With PBEsol on HSE06 geometries, we obtain for an O vacancy (charge +1; spin moment 1 μB; 0.5 Å into the amorphous Al2O3 from the interface; nearest its centre are Al at 1.8 Å, Zr at 2.0 Å and O at 2.1 Å) in a stack of amorphous Al2O3 with an amorphous ZrO2 overlayer (remark: atoms' shifts narrowly missed their lab check; one small model of the interface) a defect-induced ΔE_B(O 1s) (initial state, averaged over 2 atoms 2.9 Å from the defect center) of -0.15 eV, a defect-induced initial-state ΔE_B(O 1s) for one atom at a distance of 3.0 Å from the defect center of 0.14 eV, a defect-induced initial-state ΔE_B(O 1s) for one atom at a distance of 3.1 Å from the defect center of 0.15 eV, a defect-induced ΔE_B(O 1s) (initial state, one atom 3.3 Å from the defect center, 3rd highest of 3 distinct values there) of -0.28 eV, a defect-induced O 1s BE shift without final-state effects (one atom 3.3 Å from the defect center, 2nd highest signed value of the 3 site types there) of 0.10 eV and an initial-state ΔBE(O 1s) due to the defect (single atom, highest ΔBE of 3 site types 3.3 Å from defect center) of 0.19 eV.

Calculations on interstitial O (charge 0; 1.6 Å into the amorphous SiO2 from the interface; nearest its centre are O at 0.0 Å, O at 1.4 Å and Si at 1.7 Å) in a stack of amorphous InGaZnO4 with an amorphous SiO2 overlayer with PBEsol on HSE06 geometries (remark: atoms' shifts narrowly missed their lab check; one small model of the interface) yield a defect-induced initial-state ΔE_B(O 1s) for one atom at a distance of 1.4 Å from the defect center of 1.54 eV, a defect-induced initial-state ΔE_B(Si 2p) for one atom at a distance of 1.7 Å from the defect center of -0.29 eV, a defect-induced initial-state ΔE_B(O 1s) for one atom at a distance of 2.5 Å from the defect center of -0.02 eV, a defect-induced initial-state ΔE_B(Si 2p) for one atom at a distance of 2.5 Å from the defect center of -0.26 eV, a defect-induced initial-state ΔE_B(O 1s) for one atom at a distance of 2.6 Å from the defect center of 0.16 eV and a mean defect-induced chemical shift of the oxygen 1s binding energy (initial state, 2 atoms, lower-valued of 2 environments at 2.7 Å from the defect centre) of -0.08 eV.

With PBEsol on HSE06 geometries, we obtain for an O vacancy with 2 Al in place of 2 Hf beside it (charge +2; 1.2 Å into the monoclinic HfO2 from the interface; nearest its centre are O at 2.2 Å, O at 2.2 Å and O at 2.3 Å) in a stack of monoclinic HfO2(001)/amorphous SiO2 stack (remark: atoms' shifts narrowly missed their lab check; one small model of the interface; atoms move off their sites) a defect-induced initial-state ΔE_B(O 1s) for one atom at a distance of 3.0 Å from the defect center of 0.57 eV, a defect-induced initial-state ΔE_B(Hf 4f) for one atom at a distance of 3.0 Å from the defect center of 0.49 eV, a defect-induced initial-state ΔE_B(O 1s) for one atom at a distance of 3.3 Å from the defect center of 0.57 eV, an initial-state O 1s binding-energy shift caused by the defect (one atom 3.4 Å from the defect's centre, the 4th highest in value of 4 sorts there) of -0.18 eV, a defect-induced ΔE_B(O 1s) (initial state, one atom 3.4 Å from the defect center, 3rd highest of 4 distinct values there) of 0.13 eV and a defect-induced O 1s BE shift without final-state effects (one atom 3.4 Å from the defect center, 2nd highest signed value of the 4 site types there) of 0.27 eV.